First-principles data

* 4H-silicon carbide, interstitial oxygen complexed with interstitial oxygen, 4H phase, in the -2 charge state: DFT (r2SCAN) (remark: such values missed their lab check) initial-state C 1s BE shift vs. pristine bulk (one atom, 1.6 Å from defect center) -0.27 eV, initial-state C 1s core-level binding-energy shift relative to the perfect crystal, averaged over 2 atoms 2.4 Å from the defect center -1.36 eV, initial-state C 1s BE shift vs. pristine bulk (one atom, 2.8 Å from defect center) -1.41 eV, initial-state C 1s core-level binding-energy shift relative to the perfect crystal, averaged over 2 atoms 3.0 Å from the defect center -1.25 eV, initial-state C 1s BE shift vs. pristine bulk (one atom, 3.5 Å from defect center) -1.12 eV, initial-state C 1s BE shift vs. pristine bulk (one atom, 3.8 Å from defect center) -0.87 eV